Simulation summary

adsorbate-free Ir (111) facet, Cl atom (bonded to 3 Ir of the surface) of reacted ClF3 (split into Cl (on Ir) and 3 × F (on Ir)), coverage 0.98 per nm²
functional: r2SCAN ΔSCF on r2SCAN+rVV10 geometries
remark: not checked against measurements; other products may be lower
ΔBE(Cl 2p3/2) vs. Cl bonded to 3 F in gas-phase ClF$_3$, after adding the work function Φ of the adsorbate-free surface: -8.50 eV
initial-state component of the Cl 2p3/2 XPS chemical shift with respect to Cl coordinated by 3 F in gaseous ClF$_3$, after addition of the adsorbate-free substrate's work function: -4.13 eV
screening contribution to the Cl 2p3/2 binding energy shift with respect to Cl bound to 3 F in gaseous ClF$_3$, with the work function of the adsorbate-free surface added: -4.37 eV

indium zinc oxide (amorphous, 1 In per 1 Zn), In atom (bonded to 5 O; 2.96 Å from the defect) at interstitial H (charge -1; as H on metal; nearest metals Zn at 1.7 Å, In at 1.8 Å, Zn at 2.7 Å, Zn at 2.8 Å and Zn at 2.8 Å)
functional: DFT (r2SCAN)
remark: such values missed their lab check, which had only other elements; a learned potential made the glass; usually not the lowest form at this charge
indium-115 quadrupolar coupling C_Q: -219 MHz
asymmetry η$_Q$ of the quadrupole coupling tensor: 0.77

(10-14) facet of MnCl$_2$, reaction Mn(hfac)* + Cl* → Mn vacancy + MnCl(hfac)(g) at a top Mn atom (originally bonded to 5 Cl), 1.58 nm² cell
functional: rev-vdW-DF2//r2SCAN+rVV10
remark: not checked against measurements
E$_{des}$(etch product): 1.82 eV

wurtzite ZnO with Mg on 75% of the cation sites, stress-free, one quasi-random Mg36Zn12O48 cell
functional: r2SCAN+rVV10
crystal volume per cation-sublattice site: 23.43 Å3
ratio of the c to the a lattice parameter: 1.558
average internal structural parameter u: 0.3898